Calculated properties

zinc-blende SiGe [F-43m], Sn on Ge's site, an ordered alloy, in its lowest form at each charge | hybrid DFT (HSE06) (remark: the same atoms are lower as another defect; not checked against measurements) | ΔE^f (q = 0, hydrostatic, ΔV/V_0 = -1.5%): 85 meV | ΔE^f (q = 0, hydrostatic, ΔV/V_0 = +1.5%): -82 meV | ΔE_form (-2% biaxial strain, (001) plane, q = 0): 146 meV | ΔE_form (+2% biaxial strain, (001) plane, q = 0): -141 meV | ΔE^f (q = 0, σ ∥ [110], ε = -1%): 35 meV | ΔE^f (q = 0, σ ∥ [110], ε = +1%): -34 meV
Cu_Ni in a-Zr61Ni39, mean across local environments, one per site | PBEsol on r2SCAN geometries (remark: the same calculation in r2SCAN missed its lab check; a learned potential made the glass; only 2 sites gave a value; sites were chosen for an easy hop of the host's atom) | vacancy-mechanism activation energy referenced to Ni self-diffusion, ΔE_m − E_b with E_b positive for attraction: -0.01 eV